Simulation summary

Formula & Space group & Case & Functional & Remark & Result \\
\hline
ordered Sc$_{2}$Se$_{2}$Te$_{0.5}$S$_{0.5}$ & C2/m & - & rev-vdW-DF2 & - & volume 24.5 Å³/atom \\
Cd$_{2}$LaRh & Cmcm & +1% [010] uniaxial strain & TM & - & density of states within about 0.2 eV of the Fermi level 0.573 states/eV per atom \\
MoOs$_{3}$ & Pmmn & - & DFT (r2SCAN) & - & density 19.25 g/cm³; mean distance to the nearest neighbour 2.695 Å; lattice constant a 4.366 Å; lattice constant b 5.508 Å; lattice constant c 4.783 Å; mean distance from the Mo site to its 12 nearest neighbours 2.732 Å \\
BeHg$_{3}$S$_{4}$ & P$\bar{4}$3m & - & AK13 & - & hole mass (harmonic mean over directions) 1.088 m_e \\
AlGa4Sb3As2 & R3m & - & PET-OMat-S (machine-learned potential) & - & bulk modulus 49 GPa \\
Ir$_{3}$MoTa$_{4}$ & I4/mmm & - & AM05 & - & density of states within about 0.2 eV of the Fermi level 0.918 states/eV per atom \\
W2AlInS8 & C2/m & C2/m order with 0% unlike pairs & DFT (PBEsol) & - & volume 18.9 Å³/atom \\
HfLaO$_{6}$Sb & P312 & - & DFT (r2SCAN) & - & elastic constant C33 155.2 GPa; elastic constant C44 58.61 GPa; Poisson's ratio (Hill average) 0.319; longitudinal speed of sound in a polycrystal 5.639 km/s; transverse speed of sound in a polycrystal 2.905 km/s; elastic Debye temperature 398.6 K \\
C$_{2}$Mo$_{2}$N$_{3}$Ti$_{3}$ & R3m & at 4 GPa & DFT (r2SCAN) & - & change in volume -1.299 % \\
Ca2AgHgAs2 & P-6m2 & - & r²SCAN-L & - & density of states within about 0.2 eV of the Fermi level 0.241 states/eV per atom \\
Ba2NbIrO6 & Fm-3m & - & DFT (PBEsol) & - & Poisson's ratio (Hill average) 0.295; longitudinal speed of sound in a polycrystal 6.144 km/s; transverse speed of sound in a polycrystal 3.315 km/s; elastic Debye temperature 467.0 K \\
C$_{4}$HfMoSi$_{2}$ & P3m1 & - & DFT (r2SCAN) & - & theoretical band gap 0.00 eV \\
InNp$_{2}$Pd$_{2}$ & P4/mbm & - & CHGNet 0.3.0 (machine-learned potential) & not the ground state; doubtful: it relaxed to a cell whose proportions differ from the given one's by over 8% & shear modulus (Hill average) 14.08 GPa; Young's modulus (Hill average) 40.21 GPa; elastic constant C11 106.7 GPa; elastic constant C12 85.00 GPa; elastic constant C13 86.56 GPa; elastic constant C33 105.8 GPa \\
Fe$_{2}$Sb$_{3}$ & R$\bar{3}$c & ε$_{biax}$ = +1.5% in the (0001) plane & rVV10 & doubtful & volume 20.5 Å³/atom \\
Hf$_{5}$Zn$_{3}$ & P4/mmm & - & MACE-MPA-0 (machine-learned potential) & - & shear modulus (Hill average) 44.00 GPa; Young's modulus (Hill average) 116.8 GPa; elastic constant C11 166.0 GPa; elastic constant C12 71.15 GPa; elastic constant C13 105.3 GPa; elastic constant C33 120.3 GPa \\
PtAg & Pm-3m & - & GW (G₀W₀@PBEsol) & - & density of states within about 0.2 eV of the Fermi level 1.173 states/eV per atom; mean Fermi velocity 3.239 10⁵ m/s \\